Crystal  Symmetry  Functional  Volume [Å³ per atom]
Cl<sub>3</sub>NaZn  Cmc2<sub>1</sub>, no. 36  PET-MAD-S 1.6+D3(BJ) (machine-learned potential)  24